HSE06 gives the (100) surface of CsNa2CuS2 in I4/mmm (9.9 Å film) a CBM depth below vacuum of 1.85 eV.
Stillinger-Weber (force field) predicts that HgCd4S4Se in R3m has an elastic tensor component C44 of 32.55 GPa, a VRH Poisson's ratio of 0.256, a polycrystalline P-wave velocity of 4.396 km/s, a polycrystalline shear wave velocity of 2.517 km/s and a θD from elastic constants of 283.1 K.
HSE06 gives InGaSb2 in Pmn21 (remark: doubtful: it includes the strain energy of another functional's geometry) a ΔEf of -0.23 eV/atom.
TM gives Mo3Sc15N16F2 in P1 (pair in the far arrangement) a near-Fermi-level density of states (DOS, window half-width ≈ 0.4 eV) of 0.310 states/eV per atom.
PBEsol gives the (110) face of Al3CuCo2 in P4/mmm (slab thickness = 6.0 Å) a surface energy of 2.06 J/m2.
PET-MAD-S 1.6 (machine-learned potential) gives Mg_Ti in 1T-titanium diselenide (1 out of 9) (remark: doubtful: it includes the strain energy of another functional's geometry) a substitution energy E_sub of 2.04 eV.
HSE06 gives Y_La in Ru2La2CGe2 in C2/m (1 out of 8) a near-Fermi-level density of states (DOS, window half-width ≈ 0.4 eV) of 0.350 states/eV per atom.
r2SCAN predicts that Co3TaTi2 in Imma has a V/N of 13.1 A^3/atom.